Simulation summary

formula & symmetry & system & functional & net spin on the atom (in its Voronoi cell) [electrons] \\
\hline
monoclinic HfO2 & P21/c & In substituting for Hf complexed with F substituting for O, charge +1, spin 1/2, on the O site with 3 Hf at a mean 2.08 Å, about C1 symmetry, nucleus: Hf with 7 O at 2.04 to 2.20 Å, 2.14 Å from the atom with the most spin & PBEsol on HSE06 geometries & -0.011 \\